EAM (force field) run on AgCu3 (P4/nmm) (remark: without LO-TO splitting) finished: top optical phonon = 252 cm-1
rVV10 run on Te2Se (#186), atomically thin sheet, 1 layer finished: calculated smallest direct gap = 1.073 eV
PET-OMat-S (machine-learned potential) run on ScZrPSe (#160), (11-20) facet, 5.5 Å film finished: surface energy = 1.21 J/m2
r²SCAN run on ordered Sc0.75In0.25N (#65), Zr-for-Sc substitution (site 3 of 3), 1 in 12 finished: calculated widest gap near the Fermi level = 1.031 eV, calculated gap between filled and empty levels = 0.000 eV